1. CH$_3$Cl (Cmc2$_1$): rev-vdW-DF2 (remark: doubtful) directionally averaged hole effective mass (harmonic mean) 2.275 m_e
2. Sc2SSeTe (Pm): r2SCAN+D3(BJ) directionally averaged hole effective mass (harmonic mean) 0.394 m_e
3. BaRhO6Br (P312): MS2 directionally averaged hole effective mass (harmonic mean) 2.390 m_e
4. In$_2$AlPAs$_2$ (P3m1): r²SCAN directionally averaged hole effective mass (harmonic mean) 0.175 m_e
5. Na2ScInCl6 (R3): GGA-PBEsol (remark: doubtful) directionally averaged hole effective mass (harmonic mean) 7.236 m_e
6. K$_2$TaNbO$_6$ (Cm), +2% uniaxial strain along [001]: WC directionally averaged hole effective mass (harmonic mean) 1.629 m_e
7. HfZrMo$_4$O$_{16}$ (C2/m), +3% uniaxial strain along [100], other dimensions held: GGA-PBEsol (remark: doubtful) directionally averaged hole effective mass (harmonic mean) 2.955 m_e
8. wurtzite magnesium telluride, +1.8% shear strain between [1-100] and [11-20]: r2SCAN+rVV10 directionally averaged hole effective mass (harmonic mean) 0.500 m_e, E$_{strain}$ 0.420 meV per atom, shear stress τ 0.224 GPa